Calculated properties

## Si(100)-(2×1), with one Cl on each dimer atom, surface Si atom (bonded to Cl and 2 Si, and to C of the adsorbate; 1.8 Å below the adsorbate-free surface's top heavy atom) beside reacted CF3COOH (inserted into a surface Si-Si bond), coverage 0.85 per nm²
r2SCAN ΔSCF on r2SCAN+rVV10 geometries results
remark: other products may be lower
core-level Si 2p3/2 binding energy (from the vacuum level of the adsorbate-free surface, calibrated to one measured line): 106.06 eV
core-level Si 2p3/2 binding-energy shift (relative to the substrate's own line): 1.13 eV
initial-state part of the Si 2p3/2 shift (relative to the substrate's own line): 0.70 eV
final-state (screening) part of the Si 2p3/2 shift (relative to the substrate's own line): 0.43 eV

## CoSi2(111) (bare, Si-Co-Si termination), Si atom (in SiH3; bonded to 3 H, and to Co of the surface) of reacted SiH4 (split into SiH3 (on Co) and H (on Co and Si)), at a coverage of 0.91/nm²
PBEsol ΔSCF on r2SCAN+rVV10 geometries results
remark: its lab check passed, but had no case like this; other products may be lower
core-level Si 2p3/2 binding energy (from the Fermi level, calibrated to one measured line): 99.25 eV
core-level Si 2p3/2 binding-energy shift (relative to the substrate's own line): -0.33 eV